According to r2SCAN+U+rVV10, Rb2MnI2Cl4 [I4/mmm] has an average electron effective mass of 0.40 mₑ.
According to DFT-r2SCAN, NbTa3 [Fm-3m] has a shear modulus G of 58.0 GPa, a tensile modulus of 158 GPa, a Poisson coefficient of 0.37, a ρ of 14.6 g/cm3, an inverse volume compressibility of 196 GPa and a universal anisotropy index A^U of 0.02.